With r2SCAN meta-GGA, we obtain for the (101) surface of DyPdSn [Pnma] a work function Φ of 3.4 eV.

With r2SCAN meta-GGA, we obtain for the (001) surface of Ta₇B₄C₄ [Immm] a work function Φ of 3.1 eV.